We ran DD-PBE0 on HSE06 geometries on Ti-site Mg in antiferrodistortive SrTiO$_{3}$ (charge -1, spin 1/2, about C1 symmetry, nucleus: O with 1 Ti at 1.82 Å, 1 Mg at 2.03 Å and 3 Sr at 2.61 to 2.83 Å, 2.94 Å from the atom with the most spin) (remark: this charge is never the stable one; some of the distortion may be the host's own) and found that its a$_{iso}$(¹⁷O) is -4.17 MHz, its electron–nuclear dipolar coupling constant T for ¹⁷O (A∥ = A$_{iso}$ + 2T) is -4.74 MHz, its nuclear quadrupole coupling constant of ¹⁷O is -0.74 MHz and its Voronoi spin population of the atom is 0.027 electrons.
When an antipolar Pbca ZrO$_{2}$ (100) slab in vacuum (6 cation layers) (orientation given for a 10.1 × 5.3 × 5.1 Å bulk cell, each surface carrying 1 adsorbed H$_{2}$O per 27 Å²) is calculated with PBEsol on r²SCAN+rVV10 geometries (remark: not checked against measurements), the energy with respect to the bulk monoclinic (P21/c) phase and isolated H$_{2}$O at 0 K is 234.0 meV per cation and the ΔE$_{bulk}$ of the parent phase relative to the m-phase (P21/c) is 41.0 meV per cation.
We ran r²SCAN+rVV10 on zinc blende AlN with Er on 4.17% of the cation sites (stress-free, one quasi-random Al46Er2N48 cell) and found that its average volume per cation is 21.29 Å3.
When the reaction Zr-O + HF → Zr-F + H-O of one molecule with one Zr-O bond in amorphous Zr2Al2O7 (mean over 2 typical bonds) is calculated with rev-vdW-DF2 on r²SCAN+rVV10 geometries (remark: the same calculation in r2SCAN+rVV10 missed its lab check on reaction energies; a learned potential made the glass; the search is unsure in glasses with a metal; many such bonds gave no path; at some sites the attacked bond doesn't fully break), the product-state energy with the free molecule plus empty glass as the zero of energy (negative = more stable) is 0.41 eV.
When an O atom (bonded to 2 In and 2 Ga; 3.67 Å from the defect) at interstitial H (charge -1; as H on metal; nearest metals Zn at 1.7 Å, Ga at 1.7 Å, Zn at 2.7 Å, Ga at 3.2 Å and Ga at 3.2 Å) in InGaZnO$_{4}$ with an amorphous structure is calculated with r²SCAN (remark: such values missed their lab check; a learned potential made the glass; usually not the lowest form at this charge), the ¹⁷O QCC (C_Q) is 2.68 MHz and the electric field gradient asymmetry parameter is 0.09.
When an ordered monolayer of the thiol C11H24S (R-SH → RS* + ½ H2, R = undecyl) on pristine Cu(100) (coverage 3.94 molecules nm⁻², 1 per surface cell) is calculated with r²SCAN+rVV10 on rev-vdW-DF2 geometries (remark: not checked against measurements; without the metal adatoms that real thiolates bind), the grafting energy per molecule from the vapour onto the ungrafted surface (favourable when negative) is -2.59 eV.
We ran transition-state theory on r²SCAN+rVV10 on one CH4 molecule in phosphosilicate glass with one P to eight Si (modelled as Si32P4O74) (at one cell's bottleneck, in a ring of 9 Si, 1 P and 10 O atoms, centred 2.12 Å from the nearest atom of the undisturbed glass, closest contact H to O 2.07 Å) (remark: not checked against measurements; the glass is a bond-switching model; uncertain by an order of magnitude or more; a real film may be far more permeable) and found that its common logarithm of that cell's permeation coefficient in mol/(m s Pa) for a dilute gas at 25 °C is -38.7, its common logarithm of that cell's permeation coefficient in mol/(m s Pa) for a dilute gas at 200 °C is -30.1, its common logarithm of that cell's permeation coefficient in mol/(m s Pa) for a dilute gas at 400 °C is -25.6 and its common logarithm of that cell's permeation coefficient in mol/(m s Pa) for a dilute gas at 900 °C is -21.0.
We ran unimolecular rate theory on PBE0-D3(BJ) on gaseous cyclo[C(CH2CH3)CH2CH2CH2CH2CH] (10 Pa in N$_{2}$ diluent (100 Pa)) (remark: the same calculation in ωB97M-V missed its lab check on main-group rates; faster routes may be missing) and found that its log₁₀ k$_{uni}$,tot (s⁻¹), upper bound for one-step decomposition at T = 100 °C is -21.8, its log₁₀ k$_{uni}$,tot (s⁻¹), upper bound for one-step decomposition at T = 200 °C is -14.2, its log₁₀ k$_{uni}$,tot (s⁻¹), upper bound for one-step decomposition at T = 300 °C is -8.7, its log₁₀ k$_{uni}$,tot (s⁻¹), upper bound for one-step decomposition at T = 400 °C is -4.6 and its temperature at which the maximum estimate of the total one-step unimolecular dissociation rate reaches 0.01 s⁻¹ is 480 °C.
We ran r²SCAN+rVV10//rev-vdW-DF2 on the reaction Ru(acac)* + H* → Ru* + Hacac* on Ru/Si-terminated CsCl-type RuSi(110) (Hacac: acetylacetone (enol), acac: acetylacetonate) (remark: the same calculation in rev-vdW-DF2 missed its lab check; only an estimate, as no saddle converged) and found that its energy barrier measured from the isolated adsorbed reactants is 1.54 eV.
We ran transition-state theory on ωB97M-V//PBE0-D3(BJ) on the gas-phase reaction WCl5 + H2O → WCl4(OH) + HCl (remark: not checked against measurements; spin-orbit coupling is treated only roughly; the barrier from the reactants' complex may be much higher) and found that its log10 of the pseudo-first-order rate constant in s⁻¹ at 100 Pa of co-reactant and 200 °C is 1.3, its log10 of the pseudo-first-order rate constant in s⁻¹ at 100 Pa of co-reactant and 300 °C is 1.6 and its log10 of the pseudo-first-order rate constant in s⁻¹ at 100 Pa of co-reactant and 400 °C is 1.8.
When interstitial F in 2H-WS$_{2}$ is calculated with DD-RSH-CAM, the d$_{NN}$(F–S) at q = +1 is 1.56 Å and the d$_{NN}$(F–S) at q = -1 is 2.46 Å.
When the 180° domain wall on the (10$\bar{1}$0) plane in wurtzite InN (zigzag IDB*) is calculated with HSE06 on r²SCAN+rVV10 geometries (remark: not checked against measurements), the domain-wall energy is 201.1 mJ/m² and the activation energy per unit area for moving the entire domain wall one step is 366.8 mJ/m².
We ran DD-PBE0 on HSE06 geometries on a pair made of a vacancy on the Ga sublattice and interstitial H in zinc blende GaAs (charge -1, spin 1/2, about Cs symmetry, nucleus: As with 4 Ga at 2.45 to 2.47 Å, 4.14 Å from the atom with the most spin, mean of 2 alike) (remark: probably depends on the cell's size; the isotropic part lacks core polarization) and found that its isotropic part of the ⁷⁵As hyperfine interaction is 5.45 MHz and its ⁷⁵As anisotropic HFCC (A∥ − A$_{iso}$)/2 is 10.1 MHz.
We ran ωB97M-V//ωB97X-D3(BJ) on the gas-phase ligand exchange Pt(MeCp)(CH3)3 + SiH3N(CH3)2 → Pt(N(CH3)2)(MeCp)(CH3)2 + SiH3CH3 and found that its Eckart tunneling correction factor for the highest transition state at 100 °C is 1, its Eckart tunneling correction factor for the highest transition state at 200 °C is 1, its Eckart tunneling correction factor for the highest transition state at 300 °C is 1 and its Eckart tunneling correction factor for the highest transition state at 400 °C is 1.
We ran harmonic transition-state theory on RPBE//rev-vdW-DF2 on the dissociation of adsorbed MoO into adsorbed Mo and O on Si-terminated tetragonal MoSi$_{2}$(112) (remark: the saddle has no imaginary mode on a rigid slab; a much lower path may exist) and found that its log10 k$_{fwd}$ (s⁻¹) at 200 °C is -2.0, its log10 k$_{fwd}$ (s⁻¹) at 300 °C is 0.6, its log10 k$_{fwd}$ (s⁻¹) at 400 °C is 2.4 and its 300 °C reverse rate constant per site at unit coverages, log10(k/s⁻¹) is 5.7.
When a neutral vacancy on the Ir sublattice in IrAl (Pm$\bar{3}$m, no. 221) (with pure iridium as the reservoir for the removed atom) is calculated with PBEsol on rescaled r²SCAN geometries (remark: not checked against measurements; the real crystal is probably full of vacancies, unlike this ideal one), the formation energy E$_{f}$ is 0.7 eV.
We ran HISS on F on O's site in amorphous In-Ga-Zn oxide (In:Ga:Zn = 3:1:1) (at an O site originally bonded to In at 2.09 Å, In at 2.12 Å, In at 2.15 Å) (remark: a learned potential made the glass; not checked against measurements; one site in one model) and found that its reaction energy for filling the oxygen vacancy with ½F$_{2}$ (charge state +2 → +1, Fermi level at the CBM, negative if favorable) is -5.00 eV.
When the gas-phase dissociative electron attachment e⁻ + IrCp(NMe3) → IrCp⁻ + NMe3 is calculated with PBE0-D3(BJ)//ωB97X-D3(BJ) (remark: not checked against measurements), the thermodynamic energy threshold E$_{thr}$ at 0 K is 0.65 eV.
When Mo(CO)6 adsorbed on a full inhibitor layer of methanethiol (bound by MeSH + OH* → CH3S* + H2O; 4.5 per nm²) on a-Al$_{2}$O$_{3}$ slab with 7.2 surface OH per nm² (supercell area of 1.11 nm²) is calculated with transition-state theory on HSE06-D3(BJ)//r²SCAN+rVV10 (remark: not checked against measurements; one patch of a glass that a learned potential made; the slab has a lower form; with estimated vibrations), the Arrhenius activation energy of molecular desorption at 250 °C is 0.68 eV, the base-10 logarithm of the rate constant for desorption of the intact molecule in s⁻¹ at 150 °C is 8.4, the base-10 logarithm of the rate constant for desorption of the intact molecule in s⁻¹ at 250 °C is 9.9 and the base-10 logarithm of the rate constant for desorption of the intact molecule in s⁻¹ at 350 °C is 10.9.
When Re single atom on pristine 1T-phase PtSe$_{2}$ monolayer, free-standing (at the global minimum of the potential energy surface) is calculated with r²SCAN+rVV10, the distance from the sheet's mid-plane is 0.38 Å, the QTAIM charge of Re is 1.05 e, the Re magnetic moment (Hirshfeld) is 1.71 μ_B, the total magnetization is 3 μ_B, the d$_{min}$(Re–Se) is 2.40 Å and the d$_{min}$(Re–Pt) is 2.46 Å.
When a single Ru adatom on 2 ML pseudomorphic Ir/Ru(0001) is calculated with r²SCAN+rVV10 (remark: functionals disagree on its spin; the added element's arrangement is assumed), the d(ad–Ir), shortest, most stable site is 2.44 Å, the h$_{ad}$ at the global-minimum site (zero at the clean surface's outermost atom) is 1.84 Å, the q$_{Bader}$ at the most stable adsorption site is 0.34 e, the unsigned Hirshfeld spin moment of the adatom in its ground-state adsorption site is 2.07 μ_B and the ΔE(hcp − fcc) is -0.138 eV.
When a surface Si atom (bonded to 2 Si, and to O of the adsorbate; 1.4 Å below the adsorbate-free surface's top heavy atom) beside intact adsorbed MoO2Cl2 on Si(100)-(2×1) with the dangling bond of every dimer atom saturated by one F (coverage 0.85 × 10¹⁴ cm⁻²) is calculated with HSE06 ΔSCF on r²SCAN+rVV10 geometries (remark: its lab check passed, but had no case like this; a bond of the surface opens), the binding energy E$_{b}$ of the silicon 2p3/2 level with respect to the vacuum level of the surface without adsorbates (calibrated to one measured line) is 106.35 eV and the Si 2p3/2 binding energy shift relative to the substrate peak is 0.63 eV.
We ran rev-vdW-DF2 with HSE06 band edges on Sn-site P in rutile SnO$_{2}$ (Δμ$_{i}$ = 0 for all elements, relative to the elemental phases) (remark: not checked against measurements) and found that its formation energy ΔE$_{f}$ with the Fermi level at the center of the bandgap is -0.36 eV and its most stable charge state with the Fermi level at midgap is 1 e.
We ran r²SCAN+rVV10 on the reaction Si-C + HF → Si-F + H-C of one molecule with one Si-C bond in a-SiCN:H with 21 at.% H (modeled as Si$_{46}$N$_{32}$C$_{26}$H$_{28}$) (transition state of attack on Si (linked to 2 N, 2 C) with C leaving (linked to 1 H, 3 Si, at 97°/112°/127° to the bond), for one representative linkage of 1.91 Å) (remark: the glass is a bond-switching model) and found that its net charge on the attacked Si by Bader partitioning is 2.92 e, its Bader charge q(C) of the leaving atom is -1.92 e, its Bader charge q of the F from the incoming molecule is -0.82 e and its Bader effective charge of the H atom that undergoes transfer is 0.38 e.